Computed values

A pair made of substitutional carbon on the oxygen site and substitutional carbon on the oxygen site in HfZrO4 in Pc (polar orthorhombic phase, Hf and Zr in alternate (001) planes, charge -1, spin 1/2, on the O site with 2 Hf and 2 Zr at a mean 2.19 Å and the O site with 2 Hf and 2 Zr at a mean 2.19 Å, about C1 symmetry, nucleus: Zr with 6 O at 2.04 to 2.76 Å and 2 C at 2.17 to 2.21 Å, 2.21 Å from the atom with the most spin) was studied in r²SCAN on HSE06 geometries (remark: hardly checked against measurements for such a metal; this charge is never the stable one; the isotropic part is numerically unsure by about 3 MHz; the isotropic part lacks core polarization; in a test radical the isotropic part was over 25% off the all-electron value), where its isotropic ⁹¹Zr HFCC equals 11.3 MHz.

Within DD-PBE0 on HSE06 geometries, Cl on O's site next to interstitial O in monoclinic ZrO2 in P21/c (charge -2, spin 1/2, on the O site with 3 Zr at a mean 2.09 Å, about C1 symmetry, nucleus: Zr with 7 O at 2.05 to 2.21 Å, 3.38 Å from the atom with the most spin) (remark: hardly checked against measurements for such a metal; much of the isotropic part may be the PAW potential's error; the isotropic part is numerically unsure by about 3 MHz; the orbital term is left out, and may be large; the isotropic part lacks core polarization) is found to have an isotropic ⁹¹Zr HFCC of -5.84 MHz.